Calculated properties

formula	case	theory	remark	result
gaseous SiH2(SH)⁻	singlet, anion of: dihydrido(sulfanyl)silicon	ωB97X-D3(BJ)	-	Hirshfeld charge on Si -0.33 e; Hirshfeld atomic charge of each terminal H bound to the Si centre -0.16 e; net Hirshfeld charge on the hydrosulfide ligand -0.35 e
gaseous SiMe(OMe)3⁺	doublet, cation of: trimethoxy(methyl)silane	ωB97X-D3(BJ)	-	Hirshfeld charge on Si 0.59 e; methyl ligand charge (Hirshfeld) 0.06 e; lowest Hirshfeld charge on a single methoxo ligand -0.03 e; highest Hirshfeld charge on a methoxy ligand 0.19 e; net Hirshfeld spin population at the Si site 0.01; sum of Hirshfeld atomic spin populations over the methyl ligand 0.00
gaseous Si(vinyl)	name: vinylsilicon	ωB97X-D3(BJ)	-	Hirshfeld charge on Si 0.17 e; Hirshfeld (stockholder) charge on the ethenyl ligand -0.17 e; net Hirshfeld spin population at the Si site 0.75; Hirshfeld ρ$_{spin}$(vinyl) 0.25
gaseous SiClBr2I⁻	doublet, anion of: dibromochloroiodosilane	ωB97X-D3(BJ)	-	Hirshfeld charge on Si 0.12 e; Hirshfeld charge on Cl -0.21 e; lowest Hirshfeld partial charge on any Br atom -0.31 e; highest q$_{Hirshfeld}$ among the Br atoms -0.23 e; Hirshfeld charge on I -0.37 e; net Hirshfeld spin population at the Si site 0.39
gaseous SiMe(OEt)3⁺	doublet, cation of: triethoxy(methyl)silane	ωB97X-D3(BJ)	-	Hirshfeld charge on Si 0.57 e; methyl ligand charge (Hirshfeld) 0.04 e; least positive Hirshfeld charge on one ethoxo ligand -0.02 e; most positive Hirshfeld charge on one ethoxo ligand 0.43 e; net Hirshfeld spin population at the Si site 0.01; sum of Hirshfeld atomic spin populations over the methyl ligand 0.00
gaseous Si(OMe)⁻	triplet, anion of: methoxosilicon	ωB97X-D3(BJ)	-	Hirshfeld charge on Si -0.61 e; Hirshfeld charge of the OMe group -0.39 e; net Hirshfeld spin population at the Si site 1.77; Hirshfeld spin pop. on OMe 0.23
gaseous SiF3(OH)⁻	doublet, anion of: trifluoro(hydroxy)silane	ωB97X-D3(BJ)	the ion is at best metastable	Hirshfeld charge on Si 0.18 e; lowest Hirshfeld partial charge on any F atom -0.33 e; highest q$_{Hirshfeld}$ among the F atoms -0.29 e; q$_{Hirshfeld}$(OH) -0.26 e; net Hirshfeld spin population at the Si site 0.71; minimum F atomic spin population (Hirshfeld) 0.03
gaseous Si(OH)3⁻	singlet, anion of: trihydroxosilicon	ωB97X-D3(BJ)	-	Hirshfeld charge on Si -0.10 e; least positive Hirshfeld partial charge on a hydroxide ligand -0.31 e; highest net Hirshfeld charge of any hydroxido ligand -0.29 e